Compound & Space group & Theory & Result \\
\hline
V$_2$MoCr$_3$ & Cmmm, No. 65 & r²SCAN & imaginary part of the interband dielectric function at 3 eV 31; imaginary part of the interband dielectric function at 5 eV 12 \\
TlZnAsO$_4$ & P2$_1$, No. 4 & r²SCAN & B$_0$ 42 GPa \\
Cd2ZnCl6 & C2/c & r2SCAN+rVV10 & NN Zn–Cl separation 2.28 Å; NN Cd–Cl separation 2.49 Å \\
CoFeMg2Ge2 & Ibam, No. 72 & r²SCAN & Curie point T$_c$ 883 K; T$_{MF}$ 1320 K; paramagnetic Curie–Weiss temperature -55 K; magnon bandwidth 633 meV \\
BaNiSn$_2$ & R-3m, No. 166 & r²SCAN & cell volume per atom 27.1 Å^3/atom \\
ZrTiSe4 & P2/m & HSE06 + spin-orbit coupling & largest principal hole effective mass 1.7 m_e; density of states effective mass of holes 0.36 m_e; valence band effective density of states N$_v$ at room temperature 5.4e+18 cm^-3 \\
C$_6$H$_4$BrNO$_3$ & P2$_1$/c, No. 14 & HSE06 & computed band gap 2.26 eV \\
Hf5Ge3N & P63/mcm & r²SCAN & reflectance at 450 nm 44 %; reflectance at 550 nm 48 %; reflectance at 633 nm 45 %; reflectance at 650 nm 45 % \\
ordered Mg$_{0.5}$Zn$_{0.5}$Te & I-42d, No. 122 & r2SCAN+rVV10 & K/μ 2.53; longitudinal sound velocity v$_L$ 3.83 km s⁻¹; shear wave velocity 1.95 km s⁻¹; Debye-averaged speed of sound 2.18 km s⁻¹; Debye temperature 208 K; minimum lattice thermal conductivity 0.44 W/m·K \\
MnTa$_2$Te$_4$ & C2/m, No. 12 & r²SCAN & volume scaling exponent of the magnetic moment 0.22; bulk modulus (K) 62.0 GPa \\
PbMn$_3$(PO$_4$)$_3$ & Imma, No. 74 & r2SCAN+U & shear modulus G 47.3 GPa; E 124 GPa; negative ratio of transverse to axial strain 0.31; volumetric mass density 4.56 g/cm3; bulk modulus (K) 107 GPa; universal elastic anisotropy index 0.16 \\
Tl$_2$Ag$_2$ZrSe$_4$ & C2/m, No. 12 & r2SCAN+rVV10 & 4p orbital population per Se atom (occupied states) 4.6; barycentre of the filled part of the Se 4p band referenced to the valence band edge E$_v$ -2.81 eV \\
Y4NiTe3 & Cmmm & r2SCAN+rVV10 & ħω_p 1.58 eV; Fermi-surface rms average of v$_F$ 2.43 ×10⁵ m/s; bulk resistivity × electron mean free path 52.0 ×10⁻¹⁶ Ω m²; minimum plasma frequency 1.41 eV; maximum plasma energy ħω_p 1.72 eV; product of bulk resistivity and mean free path (ρ$_{0λ}$) along the optimal axis 48.8 ×10⁻¹⁶ Ω m² \\
Sr2InSi2 & Cmmm & r²SCAN & elastic constant C$_{11}$ 106 GPa; elastic constant C$_{12}$ 18.5 GPa; elastic constant C$_{13}$ 28.0 GPa; elastic constant C$_{22}$ 54.6 GPa; elastic constant C$_{23}$ 31.3 GPa; elastic constant C$_{33}$ 75.7 GPa \\
CaAu$_2$Al$_3$ & C2/m, No. 12 & r²SCAN & bare intraband plasma frequency ħω_p 4.59 eV; lowest unscreened intraband plasma energy over electric-field directions 3.53 eV; lowest volume plasmon energy E$_p$ 13.59 eV; plasmonic quality factor −ε$_1$/ε$_2$ at 633 nm 0.59; total solar absorptance of an opaque surface 33 %; daylight transmission at 10 nm thickness 30 % \\
LuPbH & P-6m2, No. 187 & r²SCAN & reflectance at 450 nm 55 %; reflectance at 550 nm 51 %; reflectance at 633 nm 46 %; reflectance at 650 nm 44 % \\
Sc$_2$Sn & Pnma, No. 62 & r²SCAN & 3d orbital population per Sc atom (occupied states) 1.9; occupied Sc 3d band center relative to the Fermi level -1.44 eV; 5s orbital population per Sn atom (occupied states) 1.4; occupied Sn 5s band center relative to the Fermi level -7.88 eV; 5p orbital population per Sn atom (occupied states) 3.4; occupied Sn 5p band center relative to the Fermi level -2.60 eV \\
La$_4$BCl$_4$ & C2/m, No. 12 & r2SCAN+rVV10 & bare intraband plasma frequency ħω_p 2.27 eV; lowest unscreened intraband plasma energy over electric-field directions 1.44 eV; lowest volume plasmon energy E$_p$ 11.24 eV; total solar absorptance of an opaque surface 61 %; daylight transmission at 10 nm thickness 59 %; width of the photon-energy range with hyperbolic dispersion 0.09 eV \\
In2SBr & C2/m & r2SCAN+rVV10 & m*$_e$ (∥ layers) 0.40 m_e; electron DOS effective mass 0.60 m_e; N$_c$ at room temperature 1.2e+19 cm^-3; CB1–CB2 separation 0.45 eV; hole effective mass m$_h$* 0.79 m_e; in-plane hole effective mass 1.5 m_e \\
HfZnGa & P6$_3$/mmc, No. 194 & r²SCAN & shear modulus G 87.0 GPa; E 213 GPa; negative ratio of transverse to axial strain 0.22; volumetric mass density 10.5 g/cm3; bulk modulus (K) 128 GPa; universal elastic anisotropy index 0.25 \\
Cd2V2O7 & C2/m & r²SCAN & m$_h$* (23° from c*) 1.1 m_e; effective mass of holes in the b direction 3.7 m_e; effective hole mass along a direction 23° from the a axis 6.9 m_e \\
CoHfF6 & R-3 & HSE06 & computed minimum direct band gap 5.26 eV; computed electronic band gap E$_g$ with SOC included 5.21 eV \\
La$_3$Mg$_4$Al$_2$ & C2/m, No. 12 & r²SCAN & imaginary part of the interband dielectric function at 3 eV 8.8; imaginary part of the interband dielectric function at 5 eV 5.4 \\
LaSn$_5$ & Immm, No. 71 & r²SCAN & DOS(E$_F$) (with SOC) 0.48 per eV per atom \\
Ca2Ag2Ge & C2/c & r²SCAN & formation energy per atom -0.42 eV per atom \\
La$_2$Ag$_3$ZnAl$_4$ & P-4m2, No. 115 & r²SCAN & imaginary part of the interband dielectric function at 0.5 eV 60; imaginary part of the interband dielectric function at 0.75 eV 35; imaginary part of the interband dielectric function at 1 eV 25; imaginary part of the interband dielectric function at 1.25 eV 20; imaginary part of the interband dielectric function at 1.5 eV 14; imaginary part of the interband dielectric function at 2 eV 19 \\
Mg2Pt & I4/mcm & r²SCAN & elastic constant C$_{11}$ 116 GPa; elastic constant C$_{12}$ 75.6 GPa; elastic constant C$_{13}$ 28.2 GPa; elastic constant C$_{33}$ 190 GPa; elastic constant C$_{44}$ 39.1 GPa; elastic constant C$_{66}$ 64.0 GPa \\
Ag$_2$SnSe$_3$ & Cmc2$_1$, No. 36 & r2SCAN+rVV10 & B$_0$ 49 GPa \\
La$_2$RhZn & P2/m, No. 10 & r²SCAN & cell volume per atom 25.1 Å^3/atom \\
Ti$_6$ON$_2$ & P-31m, No. 162 & r²SCAN & partial DOS of Ti 3d states at E$_F$ per eV and Ti atom 0.88; partial DOS of O 2p states at E$_F$ per eV and O atom 0.060; partial DOS of N 2p states at E$_F$ per eV and N atom 0.092 \\
LaPd$_5$Sn & P4/mmm, No. 123 & r²SCAN & resistivity × MFP, worst axis 33.8 ×10⁻¹⁶ Ω m² \\
Ba$_3$Mn$_2$ScO$_9$ & P-3m1, No. 164 & r2SCAN+U & electronic density of states at the Fermi level N(E$_F$) 0.30 per eV per atom \\